Computed values

r²SCAN+rVV10 gives orthorhombic antipolar Hf0.5Zr0.5O2 (space group No. 61, Pbca) containing titanium on 6.25% of its cation sites (clamped to the polar phase's (001) plane at +1% biaxial strain, in its own lowest orientation, one quasi-random Hf15Zr15Ti2O64 cell) an effective coordination number of O of 3.4 and a mean bond length of O of 2.136 Å.